## rhodium fluoride (RhF4) in Fdd2, no. 43, at a temperature of 300 K
r2SCAN results
median phonon mean free path for heat conduction: 36 nm
thermal-conductivity-weighted median phonon group velocity: 2.3 km s⁻¹
median phonon scattering time for heat-carrying modes: 13 ps

## MnP-type TeZr in Pnma, no. 62, at a temperature of 600 K
r2SCAN results
median phonon mean free path for heat conduction: 14 nm
thermal-conductivity-weighted median phonon group velocity: 2.3 km s⁻¹
median phonon scattering time for heat-carrying modes: 5.4 ps

## Ca3O6Se in R-3, no. 148, at a temperature of 300 K
r2SCAN results
median phonon mean free path for heat conduction: 52 nm
thermal-conductivity-weighted median phonon group velocity: 3.5 km s⁻¹
median phonon scattering time for heat-carrying modes: 13 ps

## MgZn2As2 in P-3m1, at 300 K
r2SCAN results
median phonon mean free path for heat conduction: 12 nm
thermal-conductivity-weighted median phonon group velocity: 2.3 km s⁻¹
median phonon scattering time for heat-carrying modes: 4.9 ps